Simulation summary

intermetallic AgAu (P4/mmm) was studied in MACE-MPA-0 (machine-learned potential), where its volume equals 18.0 Å³ per atom. Within PBEsol, cerium incorporated on the lanthanum sublattice in lanthanum aluminum oxide (Imma) (25% Ce substitution) is found to have a net spin moment of the cell of 1 μB and a largest spin moment on one atom of 0.976 μB. Within PBEsol, a (100) slab of α-PbO2-type germanium oxide (Pbcn) (slab thickness = 4.3 Å) is found to have a surface energy of 1.49 J/m². Iodine incorporated on the tellurium sublattice in NiAs-type chromium monotelluride (16.7% I substitution) was studied in HSE06, where its net spin moment of the cell equals 25 μB and its largest spin moment on one atom equals 3.951 μB. the scandium gallium oxide Sc3GaO6 (R3) was studied in PBE, where its calculated band gap equals 4.36 eV. A neutral vacancy on the silicon sublattice (site 2 of 4) in lanthanum titanium silicide LaTi3Si4 (Pm) (periodic cell with 32 atoms) was studied in r2SCAN, where its density of states within about 0.4 eV of the Fermi level equals 0.602 states/eV per atom. Au substituting for Pt (6-fold site) in KPt2Se3 (R-3m) (1 in 8) was studied in PW91 (remark: doubtful), where its net spin moment of the cell equals 1 μB and its largest spin moment on one atom equals 0.181 μB. Within MEAM (force field), a (100) slab of intermetallic CoCu (C2/m) (slab thickness = 12.3 Å) is found to have a surface energy of 1.41 J/m². A (110) slab of intermetallic NiFe (P4/mmm) (slab thickness = 6.9 Å) was studied in SevenNet-l3i5 (machine-learned potential), where its surface energy equals 2.29 J/m². A (100) slab of intermetallic CoNiAl2 (Pmma) (slab thickness = 6.1 Å) was studied in PET-OMat-S (machine-learned potential), where its surface energy equals 1.71 J/m². Within PBE0@PBE, a (010) slab of Al2GeSiO7 (Cm) (slab thickness = 3.9 Å) (remark: doubtful: the cell's symmetry or starting geometry may have kept it from a lower structure) is found to have an electron affinity of 3.69 eV. Within MEAM (force field), a (001) slab of palladium (slab thickness = 9.7 Å) is found to have a surface energy of 1.73 J/m². As measured, Pd (fcc, Fm-3m) has a mean surface energy of 2.1 J/m².